Computed values

ordered Bi2Se0.5S0.5 [P-3m1]
functional: PBE+D3(BJ)
density of states within about 0.4 eV of the Fermi energy: 0.415 states/eV per atom

Fe [Fm-3m], (111)-oriented surface, 5.9 Å film
functional: PBE
remark: doubtful
work function φ: 5.19 eV
experiment: Fe (bcc, Im-3m): work function 4.81 eV (single crystal, (111) face, photoemission)